First-principles data

Calculations on InAg2Mg (space group Fm-3m) with r2SCAN+SOC yield an atomic volume of 18.7 Å^3/atom. Calculations on AlGa2NiIr2Ti3 (space group Amm2) with SevenNet-0 (machine-learned potential) yield an atomic volume of 14.8 Å^3/atom. Calculations on BaCdAl (space group I4/mmm) with r2SCAN yield an atomic volume of 31.4 Å^3/atom. With r2SCAN+rVV10, we obtain for Rh2NiZn4 (space group I4/mmm) an atomic volume of 14.0 Å^3/atom. With PBEsol, we obtain for AlB2 (space group P6/mmm) ([0001] axis strained uniaxially by -0.5%) an atomic volume of 8.4 Å^3/atom. With rMS-RPBEl, we obtain for NbTa4HfC6 (space group P3m1) an atomic volume of 11.3 Å^3/atom. Calculations on InCu2Rh (space group I-4m2) with SCAN yield an atomic volume of 14.0 Å^3/atom. Calculations on Mo2AgLaO8 (space group I-4) (-1.5% biaxial strain parallel to (001)) with r2SCAN yield an atomic volume of 13.7 Å^3/atom.